{"compound": "Fe14CoZn", "space_group": "Cmmm", "method": "r²SCAN", "Fe 3d PDOS per atom integrated over occupied states": 6.8, "band center ε_3d − EF of occupied Fe states [eV]": -2.37, "Co 3d PDOS per atom integrated over occupied states": 7.8, "band center ε_3d − EF of occupied Co states [eV]": -2.58, "Zn 3d PDOS per atom integrated over occupied states": 9.9, "band center ε_3d − EF of occupied Zn states [eV]": -7.48}
{"compound": "Ti2Fe4BaO11", "space_group": "C2/c, monoclinic", "method": "r²SCAN+U", "calculated E_gap [eV]": 2.02}
{"compound": "Ba4Ge2O", "space_group": "P2_1/m, monoclinic", "method": "r²SCAN", "remark": "elastically unstable", "elastic constant C46 [GPa]": -0.5}
{"compound": "Ca2Ni3Si2", "space_group": "Pmma", "method": "r²SCAN", "C_abs/V of a small sphere in water (400–700 nm) [μm²/μm³]": 25, "C_abs/V of a small sphere in water (700–1350 nm) [μm²/μm³]": 5.1}
{"compound": "Mg2CaSi2", "space_group": "I4/mmm, tetragonal", "method": "r²SCAN", "Re εr at 633 nm wavelength": 11, "absorptive part ε2 of the complex permittivity for 633 nm light": 22}
{"compound": "MgCoNi", "space_group": "Imma", "method": "r²SCAN", "R(450 nm) [%]": 59, "R(550 nm) [%]": 64, "R(633 nm) [%]": 66, "R(650 nm) [%]": 67}
{"compound": "Ni2LaGe", "space_group": "Pmma, orthorhombic", "method": "r²SCAN", "atomic volume [A^3/atom]": 17.9}
{"compound": "ScY2", "space_group": "I4/mmm, tetragonal", "method": "r²SCAN", "mean Bader basin volume V_Bader of Y [Å³]": 28.4, "mean Bader basin volume V_Bader of Sc [Å³]": 34.0}
{"compound": "barium disulfide", "space_group": "C2/c, monoclinic", "method": "r²SCAN+rVV10", "mean Bader basin volume V_Bader of Ba [Å³]": 26.9, "mean Bader basin volume V_Bader of S [Å³]": 30.3}
{"compound": "HfRhAl5", "space_group": "P4/mmm", "method": "r²SCAN", "Hf 5d PDOS per atom integrated over occupied states": 3.5, "band center ε_5d − EF of occupied Hf states [eV]": -2.89, "Rh 4d PDOS per atom integrated over occupied states": 8.6, "band center ε_4d − EF of occupied Rh states [eV]": -3.79, "Al 3p PDOS per atom integrated over occupied states": 2.1, "band center ε_3p − EF of occupied Al states [eV]": -4.04}
{"compound": "GeI2", "space_group": "R-3m", "method": "r²SCAN+rVV10", "mean Bader basin volume V_Bader of Ge [Å³]": 19.2, "mean Bader basin volume V_Bader of I [Å³]": 43.9}
{"compound": "Ir6NiFe2", "space_group": "P4_2/mnm, tetragonal", "system": "193Ir Mössbauer spectroscopy", "method": "r²SCAN", "average isomer shift relative to Ir metal [mm/s]": 0.38}
{"compound": "C6H6AsBrO3", "space_group": "P21/c", "method": "r²SCAN+rVV10", "effective electron mass at 9° to the a* axis [m_e]": 8.2, "electron effective mass at 9° from the c axis [m_e]": 9.8, "me* along b [m_e]": 11}
{"compound": "GaAuNi", "space_group": "C2/m, monoclinic", "method": "r²SCAN", "E_form [eV per atom]": -0.22}
{"compound": "YIn3Te4", "space_group": "R-3m", "method": "r²SCAN+rVV10", "remark": "metallic, and in good metals electrons carry most of the heat", "Pugh's ductility index (B/G)": 2.21, "longitudinal speed of sound [km/s]": 3.10, "speed of sound (transverse waves) [km/s]": 1.65, "mean sound velocity vm [km/s]": 1.84, "Debye temperature (ΘD) [K]": 173, "theoretical minimum κL [W/m·K]": 0.36}
{"compound": "BiIn4Pd15", "space_group": "P4/mmm, tetragonal", "method": "r²SCAN", "atomic volume [A^3/atom]": 16.2}